DFT results

We ran HSE06 hybrid DFT on AgCu$_3$Ni$_4$Co$_4$Al$_4$ (Immm) (remark: doubtful) and found that its enthalpy of mixing ΔH$_{mix}$ from the Pmmm end members AlCoNiCu and AlCoNiAg is 5.226 meV atom⁻¹.